Computed values

Compound; Symmetry; Theory; Shear modulus [GPa]; Young's modulus [GPa]
KNd(SO₄)₂; P-1, no. 2; r2SCAN+rVV10; 30; 77
Yb₃PbB (ytterbium lead boride); Pm-3m, no. 221; DFT (r2SCAN); 32.7; 80
CuBe4Al; R-3m; DFT (r2SCAN); 120; 276
RbAlF₄ (rubidium aluminum fluoride); P4/mbm, no. 127; DFT (r2SCAN); 37; 89
Mg₄Ni₅Si₃ (magnesium nickel silicide); Amm2, no. 38; DFT (r2SCAN); 83; 208
Li2CaHfF8; I-4; DFT-PBE; 31; 82
Eu₂Si₄N₇; F-43m, no. 216; DFT-PBE; 61.8; 162
Lu₂AsO₂; Ibam, no. 72; DFT (r2SCAN); 30; 80